Computed values

Compound; Space group; Case; Functional; Result
Ca3Mo2O7; Cmc21; -; DFT-r2SCAN; lowest optical vibration at Γ 94 cm⁻¹
orthorhombic MgVO₃; Cmcm; -; Boltzmann equation in r²SCAN+U; "share of the lattice thermal conductivity that is tunnelling between modes at 300 K by the Boltzmann equation in r2SCAN+U 2.50 %; mean width of the phonons, as a share of their frequency, at 300 K by the Boltzmann equation in r2SCAN+U 1.64 %"
tetragonal Ba₂LaRh; P4/nmm; -; r²SCAN+rVV10; energy of formation -0.33 eV per atom
orthorhombic ordered Ba₀.₅Sr₀.₅Y₂O₄; Pmc2₁; -; DFT-HSE06; static permittivity 19.4
monoclinic ordered GeTe₀.₅S₀.₅; Pm; -; r²SCAN+rVV10; calculated least direct gap 0.99 eV
CaSi6N8; Imm2; -; DFT-r2SCAN; net moment 0.00 μB per atom
trigonal Ca₂In₂SeS₄; P-3m1; temperature: 300, mass of: Ca, mass: 24.3; Boltzmann equation in r²SCAN+rVV10, with Ca's mass set to 24.3; "mean lattice thermal conductivity at 300 K by the Boltzmann equation in r2SCAN, with one element's mass changed 7.54 W/(m K); lattice thermal conductivity in its best direction at 300 K by the Boltzmann equation in r2SCAN, with one element's mass changed 10.24 W/(m K); lattice thermal conductivity in its worst direction at 300 K by the Boltzmann equation in r2SCAN, with one element's mass changed 2.14 W/(m K); ratio of the best direction's lattice thermal conductivity to the worst's at 300 K by the Boltzmann equation in r2SCAN, with one element's mass changed 4.79; mean lattice thermal conductivity with one isotope of each element at 300 K by the Boltzmann equation in r2SCAN, with one element's mass changed 7.62 W/(m K); mean width of the phonons, as a share of their frequency, at 300 K by the Boltzmann equation in r2SCAN, with one element's mass changed 1.47 %"
triclinic Tl₂GeSe₃; P-1; -; AMSET without the carriers' screening of phonons (r²SCAN's bands fitted to HSE06's, with spin-orbit coupling); "mobility of electrons at 900 K by AMSET 3 cm²/(V s); peak power factor with electrons at 900 K by AMSET 5.4 μW/(cm K²); Seebeck coefficient with 10¹⁹ electrons per cm³ at 900 K by AMSET -492 μV/K; peak figure of merit with electrons at 900 K for an assumed lattice 0.43; mobility of electrons at 900 K by AMSET along the second-best axis 3 cm²/(V s); rate at which polar phonons scatter electrons in the pure crystal at 900 K 649.6 per ps"
monoclinic Y₂Sc₃Rh₂; C2/c; -; DFT-r2SCAN; volume 23.1 Å³ per atom
orthorhombic Y₄HgTe₃; Cmmm; -; r²SCAN+rVV10; bulk modulus 62 GPa
orthorhombic NaAuIn₂(010) surface; Cmcm; -; r²SCAN+rVV10; work function 3.25 eV
orthorhombic Y₄AsTe₃; Cmmm; -; r²SCAN, intrinsic part, bands filled at 300 K; "spin Hall conductivity in r2SCAN with the spin along its own flow 37 ħ/e S/cm; spin Hall conductivity in r2SCAN -22 ħ/e S/cm"